Calculated properties

formula  space group  functional  formation energy [eV/atom]
Ti$_2$CaTe$_5$  C2/m  r2SCAN  -1.05
CaBa$_3$H$_7$  Cmcm  r2SCAN  -0.57